At the r²SCAN level, tetragonal Y2Cu3Zn5 in P-4m2 shows a mean Bader charge (Y) of 1.73 e, a mean Bader charge (Cu) of -0.60 e and a mean Bader charge (Zn) of -0.33 e.

According to r²SCAN+U+rVV10, Rb3Mn2I2Cl5 in I4/mmm has a mean Bader charge (Rb) of 0.85 e, a mean Bader charge (Mn) of 1.42 e, a mean Bader charge (I) of -0.73 e and a mean Bader charge (Cl) of -0.79 e.

According to r²SCAN+rVV10, trigonal Cs2CeNdS4 in P-3m1 has a mean Bader charge (Cs) of 0.78 e, a mean Bader charge (Ce) of 1.89 e, a mean Bader charge (Nd) of 1.97 e and a mean Bader charge (S) of -1.36 e.

At the r²SCAN level, tetragonal MgAu2Zn4 in P4_2/mnm shows a mean Bader charge (Mg) of 1.61 e, a mean Bader charge (Au) of -1.30 e and a mean Bader charge (Zn) of 0.25 e.

According to r²SCAN, monoclinic Y6SnSe3S2 in C2/m has a mean Bader charge (Y) of 1.71 e, a mean Bader charge (Sn) of -1.98 e, a mean Bader charge (Se) of -1.56 e and a mean Bader charge (S) of -1.78 e.

According to r²SCAN, orthorhombic Y4AuS3 in Cmmm has a mean Bader charge (Y) of 1.77 e, a mean Bader charge (Au) of -2.12 e and a mean Bader charge (S) of -1.65 e.

At the r²SCAN+rVV10 level, trigonal KPbAsCl6 in P312 shows a mean Bader charge (K) of 0.87 e, a mean Bader charge (Pb) of 1.34 e, a mean Bader charge (As) of 1.38 e and a mean Bader charge (Cl) of -0.60 e.

At the r²SCAN level, rhombohedral Sc4PtZnGa2 in R-3m shows a mean Bader charge (Sc) of 1.50 e, a mean Bader charge (Pt) of -2.23 e, a mean Bader charge (Zn) of -1.07 e and a mean Bader charge (Ga) of -1.36 e.